Computed values

GeSi₂N₄ (space group No. 11)
functional: HSE
HSE06 IIR of the most intense line: 2288 km/mol per formula unit
summed intensity of all IR-active modes per unit volume with the HSE06 hybrid functional: 111.99 km/mol per Å³
strongest IR line intensity normalized to the sum of all IR intensities, calculated with HSE06: 27 %
maximum phonon frequency ω_max at Γ (HSE06, no NAC): 1047 cm^-1